Calculated properties

## metal-ferroelectric-metal stack of (001)-oriented P4mm PbTiO₃ and Pt(001) electrodes at zero bias, 25 cation planes thick, ending in TiO2, fcc Pt strained to fit the film, abrupt single-domain model, at the interface that the polarization points away from
r2SCAN+rVV10 results
remark: not checked against measurements
interface distance d from the film's terminal cations to the electrode's first atomic layer: 2.35 Å
electrode rumpling (first atomic layer): 0.00 Å
σ_Bader (electrode half next to the interface): 1.62 e/nm²
Bader atomic charge averaged over the film's outermost O atoms: -1.09 e
max. height of film O above the film's terminating cation layer: 0.28 Å

## shorted parallel-plate capacitor made of (0001)-oriented WZ Ga₀.₆₇Sc₀.₃₃N and (111)-oriented, nitrogen-terminated TiN electrodes, 8 cation planes thick, ordered alloy with zigzag chains of the rarer cation, rock-salt TiN strained to fit the film, abrupt single-domain model, at the interface that the polarization points away from
r2SCAN+rVV10 results
remark: not checked against measurements
interface distance d from the film's terminal cations to the electrode's first atomic layer: 2.23 Å
electrode rumpling (first atomic layer): 0.22 Å
σ_Bader (electrode half next to the interface): -1.62 e/nm²
Bader atomic charge averaged over the film's outermost N atoms: -1.21 e
max. height of film N above the film's terminating cation layer: 0.81 Å

## a shorted capacitor of polar (Pca21) Hf0.5Zr0.5O2 (001) between Au(111) electrodes, 8 cation planes thick, ordered alloy, fcc Au strained to fit the film, abrupt single-domain model, polarization counted from cubic fluorite, at the interface that the polarization points toward
r2SCAN+rVV10 results
remark: not checked against measurements; an electrode reconstructed
interface distance d from the film's terminal cations to the electrode's first atomic layer: 2.68 Å
electrode rumpling (first atomic layer): 0.56 Å
σ_Bader (electrode half next to the interface): -2.34 e/nm²
Bader atomic charge averaged over the film's outermost O atoms: -1.26 e
max. height of film O above the film's terminating cation layer: 0.37 Å

## a shorted capacitor of polar (Pca21) Hf0.5Zr0.5O2 (001) between RuAl(110) electrodes, 8 cation planes thick, ordered alloy, CsCl-type RuAl strained to fit the film, abrupt single-domain model, polarization counted from cubic fluorite, at the interface that the polarization points toward
r2SCAN+rVV10 results
remark: not checked against measurements; the film reconstructed here
interface distance d from the film's terminal cations to the electrode's first atomic layer: 2.42 Å
electrode rumpling (first atomic layer): 0.53 Å
σ_Bader (electrode half next to the interface): 0.57 e/nm²
Bader atomic charge averaged over the film's outermost O atoms: -1.38 e
max. height of film O above the film's terminating cation layer: 0.91 Å

## shorted metal-ferroelectric-metal structure of Pca2_1 ZrO₂(001) with Ru(0001) as top and bottom electrodes, 8 cation planes thick, hcp Ru strained to fit the film, abrupt single-domain model, polarization counted from cubic fluorite, at the interface that the polarization points away from
r2SCAN+rVV10 results
remark: not checked against measurements; the electrode is strained by up to 5.5%
interface distance d from the film's terminal cations to the electrode's first atomic layer: 3.04 Å
electrode rumpling (first atomic layer): 0.14 Å
σ_Bader (electrode half next to the interface): 1.96 e/nm²
Bader atomic charge averaged over the film's outermost O atoms: -1.20 e
max. height of film O above the film's terminating cation layer: 1.33 Å

## FE PbTiO₃ (tetragonal, P4mm, (001) orientation) contacted on both sides by TiN(001) electrodes shorted together, 16 cation planes thick, ending in TiO2 below and PbO above, rock-salt TiN strained to fit the film, abrupt single-domain model, polarized toward the top interface, at the interface that the polarization points toward
r2SCAN+rVV10 results
remark: not checked against measurements; the electrode is strained by up to 8.1%
interface distance d from the film's terminal cations to the electrode's first atomic layer: 2.74 Å
electrode rumpling (first atomic layer): 0.38 Å
σ_Bader (electrode half next to the interface): -0.78 e/nm²
Bader atomic charge averaged over the film's outermost O atoms: -1.20 e
max. height of film O above the film's terminating cation layer: -0.19 Å

## (111)-oriented polar orthorhombic ZrO₂ (space group Pca2_1) between short-circuited nitrogen-terminated MoN(0001) electrodes, 6 cation planes thick, NiAs-type MoN strained to fit the film, abrupt single-domain model, polarization counted from cubic fluorite, at the interface that the polarization points toward
r2SCAN+rVV10 results
remark: not checked against measurements; an electrode reconstructed; the film became distorted at an interface
interface distance d from the film's terminal cations to the electrode's first atomic layer: 2.18 Å
electrode rumpling (first atomic layer): 0.16 Å
σ_Bader (electrode half next to the interface): -3.34 e/nm²
Bader atomic charge averaged over the film's outermost O atoms: -1.07 e
max. height of film O above the film's terminating cation layer: 0.92 Å

## metal-ferroelectric-metal stack of (001)-oriented P4mm PbTiO₃ and Pd(001) electrodes at zero bias, 17 cation planes thick, ending in PbO, fcc Pd strained to fit the film, abrupt single-domain model, at the interface that the polarization points away from
r2SCAN+rVV10 results
remark: not checked against measurements
interface distance d from the film's terminal cations to the electrode's first atomic layer: 2.56 Å
electrode rumpling (first atomic layer): 0.27 Å
σ_Bader (electrode half next to the interface): 1.04 e/nm²
Bader atomic charge averaged over the film's outermost O atoms: -1.09 e
max. height of film O above the film's terminating cation layer: 0.43 Å

## (001)-oriented polar orthorhombic Hf₀.₅Zr₀.₅O₂ (space group Pca2_1) between short-circuited titanium-terminated TiN(111) electrodes, 8 cation planes thick, ordered alloy, rock-salt TiN strained to fit the film, abrupt single-domain model, polarization counted from cubic fluorite, with 1 O added for each outermost cation at its top interface, polarized toward the top interface, at the interface that the polarization points toward
r2SCAN+rVV10 results
remark: not checked against measurements; the film reconstructed here
interface distance d from the film's terminal cations to the electrode's first atomic layer: 2.76 Å
electrode rumpling (first atomic layer): 0.29 Å
σ_Bader (electrode half next to the interface): 9.37 e/nm²
Bader atomic charge averaged over the film's outermost O atoms: -1.33 e
max. height of film O above the film's terminating cation layer: 1.59 Å

## shorted parallel-plate capacitor made of (0001)-oriented WZ Al₀.₆₇Sc₀.₃₃N and (111)-oriented, silicon-terminated NiSi₂ electrodes, 8 cation planes thick, ordered alloy with zigzag chains of the rarer cation, fluorite-type NiSi2 strained to fit the film, abrupt single-domain model, at the interface that the polarization points toward
r2SCAN+rVV10 results
remark: not checked against measurements
interface distance d from the film's terminal cations to the electrode's first atomic layer: 2.40 Å
electrode rumpling (first atomic layer): 0.17 Å
σ_Bader (electrode half next to the interface): -3.98 e/nm²
Bader atomic charge averaged over the film's outermost N atoms: -2.22 e
max. height of film N above the film's terminating cation layer: -0.50 Å

## shorted metal-ferroelectric-metal structure of Pca2_1 Hf₀.₅Zr₀.₅O₂(001) with Mo(110) as top and bottom electrodes, 8 cation planes thick, ordered alloy, at +1% biaxial strain, bcc Mo strained to fit the film, abrupt single-domain model, polarization counted from cubic fluorite, at the interface that the polarization points away from
r2SCAN+rVV10 results
remark: not checked against measurements
interface distance d from the film's terminal cations to the electrode's first atomic layer: 2.76 Å
electrode rumpling (first atomic layer): 0.27 Å
σ_Bader (electrode half next to the interface): 2.98 e/nm²
Bader atomic charge averaged over the film's outermost O atoms: -1.24 e
max. height of film O above the film's terminating cation layer: 1.47 Å

## a shorted capacitor of wurtzite Al0.67Sc0.33N (0001) between SrO-ended SrNbO3(001) electrodes, 8 cation planes thick, ordered alloy with zigzag chains of the rarer cation, cubic perovskite SrNbO3 strained to fit the film, abrupt single-domain model, at the interface that the polarization points toward
r2SCAN+rVV10 results
remark: not checked against measurements; an electrode reconstructed
interface distance d from the film's terminal cations to the electrode's first atomic layer: 2.43 Å
electrode rumpling (first atomic layer): 0.80 Å
σ_Bader (electrode half next to the interface): -1.88 e/nm²
Bader atomic charge averaged over the film's outermost N atoms: -2.24 e
max. height of film N above the film's terminating cation layer: 0.11 Å